Calculated properties

We ran r²SCAN on the (100) facet of Hf2Te (space group C2/m) (22.6 Å film) and found that its DOS near EF (about ±0.2 eV) is 0.656 states/eV per atom.
When Zn substituting for Au (11-fold site) in MgAu7Al2 (space group Fmmm) (1 in 21) is calculated with PBEsol, the DOS near EF (about ±0.4 eV) is 0.285 states/eV per atom.
When Br substituting for Se in Y6P3TeSe2 (space group P-1) (1 in 6) is calculated with r²SCAN+SOC, the DOS near EF (about ±0.4 eV) is 0.336 states/eV per atom.
We ran r²SCAN on a bismuth-on-tellurium substitution (site 1 of 2) in Cd2Hg2SeTe3 (space group Pmm2) (1 in 12) (remark: doubtful) and found that its ΔE_sub is 1.63 eV.
We ran PET-OMat-S (machine-learned potential) on a manganese-on-nickel substitution (next to 8 Al, 5 Ni and 1 Ru) in RuCo2Ni3Al6 (space group Pmm2) (1 in 6) and found that its ΔE_sub is 0.97 eV.
We ran PBEsol on Pd9CuBi2 (space group P4/mmm) and found that its unit-cell edge length a is 4.005 Å and its unit-cell edge length c is 11.82 Å.
We ran r²SCAN on SrScCuTe3 (space group P21/m) and found that its E_form is -1.31 eV atom⁻¹.
We ran PBEsol on the (101) surface of Sc3Co2Zn (space group P4/mmm) (8.9 Å film) and found that its E_surf is 2.06 J/m².
When the (110) facet of HfFeIrGa (space group F-43m) (6.5 Å film) is calculated with PBEsol, the E_surf is 2.26 J/m².
We ran r²SCAN on Pt substituting for Rh in CrRh2Sn (space group P4/mmm) (1 in 16) and found that its ΔE_sub is -0.08 eV.
When Ni3In (space group I4/mmm) is calculated with HSE06, the ⟨vF⟩ is 4.738 10⁵ m/s.
We ran PET-OMat-S (machine-learned potential) on Ti4FePd3 (space group P4/mmm) and found that its second-order elastic constant C44 is 54.57 GPa, its VRH Poisson's ratio is 0.363, its isotropic aggregate VP is 5.211 km s⁻¹, its aggregate shear-wave velocity VS is 2.414 km s⁻¹ and its θD from the mean sound velocity is 328.2 K.
When NbTe3 (space group P21/m) is calculated with LDA (remark: doubtful: it includes the strain energy of another functional's geometry), the E_form is -0.33 eV atom⁻¹.
We ran MACE-MPA-0 (machine-learned potential) on the neutral carbon interstitial in TiTaCu (space group P4/nmm) (24-atom cell, from the pure elements) and found that its formation enthalpy is -0.93 eV.
We ran HISS on a magnesium-on-nickel substitution in B2 nickel monoaluminide (1 in 16) and found that its DOS near EF (about ±0.4 eV) is 0.274 states/eV per atom.
We ran BLYP on LaAgZn2 (space group Pnma) and found that its DOS near EF (about ±0.4 eV) is 0.705 states/eV per atom.
When Ag2Ga2SeTe3 (space group C2) is calculated with r²SCAN+D3(BJ)-ATM, the calculated largest gap near EF is 0.790 eV and the calculated HOMO-LUMO energy gap ΔEHL is 0.790 eV.
We ran LDA on a calcium-on-magnesium substitution in MgSnPAs (space group I212121) (1 in 10) (remark: doubtful: it includes the strain energy of another functional's geometry) and found that its ΔE_sub is -0.36 eV.
We ran SG4 on a 2D sheet of Po2Bi2S (space group R-3m) (2 layers) and found that its average electron effective mass is 0.04 m₀.
When Zr3S3Se2Te (space group Cm) is calculated with r²SCAN+D3(BJ), the mean atomic volume is 25.4 Å3/atom.
When InGaSSe (space group Pmn21) is calculated with r²SCAN (remark: doubtful: it relaxed to a cell whose proportions differ from the given one's by over 8%), the E_form is -0.65 eV atom⁻¹.
When Rb4Mg2IClBr6 (space group C2/m) is calculated with EV93, the average electron effective mass is 0.43 m₀.
When B19 MoRh is calculated with r²SCAN, the mean atomic volume is 14.5 Å3/atom.
In the lab, CdAs2 (tetragonal, I4122) shows a formation enthalpy of -17.5 kJ/mol (298 K). When cadmium diarsenide (CdAs2) (space group Pna21) is calculated with HSE06 (remark: doubtful: it includes the strain energy of another functional's geometry), the E_form is -0.16 eV atom⁻¹.
We ran PET-OMat-S (machine-learned potential) on FeCu3Sb4Te4 (space group Pm) (remark: not the ground state) and found that its bulk modulus B is 44 GPa.
When a neutral tellurium antisite on the tantalum site in K3TaSeTe3 (space group R3m) (32-atom cell, from the pure elements) is calculated with r²SCAN, the formation enthalpy is 2.63 eV.
When a neutral gold self-interstitial in AuSnSb (space group F-43m) (24-atom cell) is calculated with r²SCAN+D3(BJ), the DOS near EF (about ±0.4 eV) is 0.348 states/eV per atom.
When the (100) facet of In3B2PAs4 (space group Imm2) (7.6 Å film) is calculated with MS1 (remark: doubtful: it includes the strain energy of another functional's geometry), the E_surf is 0.34 J/m².
When the (010) facet of SrYAuSe3 (space group P21/m) (10.2 Å film) is calculated with r²SCAN+D3(BJ), the E_surf is 0.83 J/m².
When a silver-on-zinc substitution (site 3 of 4) in BeZn4S3Te2 (space group R3m) (25% Ag) is calculated with HSE06 (remark: doubtful: a missing or small moment may come from starting with too little spin, or none), the total spin moment ms of the cell is 0.000 μB and the largest local spin magnetic moment μ_spin is 0.000 μB.
When a neutral selenium monovacancy (site 1 of 2) in In2TeSe (space group P3m1) (32-atom cell) is calculated with GW (G0W0 from r²SCAN), the calculated largest gap near EF is 0.655 eV and the calculated HOMO-LUMO energy gap ΔEHL is 0.655 eV.
When O substituting for C (site 1 of 2) in Nb2TiC3 (space group C2/m) (1 in 18) is calculated with PBEsol, the DOS near EF (about ±0.4 eV) is 0.319 states/eV per atom.